1. Rh3Al5 (P4mm): r²SCAN electron-phonon resistivity at 300 K 12.6 uOhm cm
2. Cs2KMoBr6 (Fm-3m): GGA-PBEsol (remark: without LO-TO splitting) highest-frequency Γ mode without LO–TO splitting 231 cm⁻¹
3. Cu2Ag3 (Immm): GGA-PBEsol B0 133 GPa
4. NbV2C2 (R-3m): GGA-PBEsol bulk resistivity × MFP, basal plane 10.48 10⁻¹⁶ Ω m², (ρλ)_c 9.641 10⁻¹⁶ Ω m², νH 0.266, polycrystalline longitudinal sound velocity 8.034 km/s, transverse wave speed cT in a polycrystalline solid 4.540 km/s, elastic Debye temperature θD 677.9 K